First-principles data

formula  system  functional  remark  infrared intensity (per cell, field normal to the surface) [km/mol]
SiO<sub>2</sub>(101) (α-cristobalite, 4.9 single silanols/nm²)  band of the O-H stretch of weakly hydrogen-bonded OH bonded to Si (one mode per cell) at the reacting site before the step O-Ru(EtCp)* + N2H4 → O-Ru(NHNH2)* + EtCpH (earlier: Ru(EtCp)(dmpd) binds at O-H and loses dmpd as Hdmpd; dmpd = 2,4-dimethylpentadienyl), cell area 1.6 nm²  rev-vdW-DF2  not checked against measurements  9.1